## m-ZrO2 (001) slab in vacuum (P21/c, 6 cation layers), unpassivated slab, 2×1 in-plane supercell, 1 La in place of Zr and 1 H interstitial per 54 Å², dopants mid-slab
r2SCAN+rVV10 results
remark: not checked against measurements
mean effective co-ordination number of lanthanum: 7.2
mean La bond distance: 2.418 Å
mean La Bader charge: 2.16 e
nearest La–H separation: 2.79 Å
average change in bond vectors far from the dopants: 0.07 Å

## Pca2_1 HfO2 (111) slab in vacuum (6 cation layers), P_s ∥ c, OH⁻-covered positive face and H⁺-covered negative face (1 each), 2 La on Hf and 1 V_O per 45 Å² cell, dopants in the surface cation layer under the OH⁻
r2SCAN+rVV10 results
remark: not checked against measurements
mean effective co-ordination number of lanthanum: 6.0
mean La bond distance: 2.402 Å
mean La Bader charge: 2.14 e
shortest La–La distance: 3.59 Å
minimum La–oxygen vacancy separation: 1.56 Å
average change in bond vectors far from the dopants: 0.00 Å